First-principles data

LiAgF4 in C2/c / r2SCAN / computed band gap: 1.78 eV